Calculated properties

Q: What does optB88-vdW give for TaMoReSe6 (Cm, #8)?
A: The mean atomic volume is 21.7 Å³/atom.